DFT results

[r2SCAN+rVV10] hydroxyl-covered monoclinic HfO2(-111) with OH densities of 2.3 nm⁻² (terminal) and 2.3 nm⁻² (bridging), surface Hf atom (bonded to 6 O, and to N of the adsorbate; 1.8 Å below the adsorbate-free surface's top heavy atom) beside intact adsorbed 1,2,4-triazole, adsorption density 0.76 nm⁻²: distance from Hf to its nearest bonded O neighbour = 2.06 Å, maximum Hf–O bond length = 2.23 Å, Hf–N(ads) bond length = 2.34 Å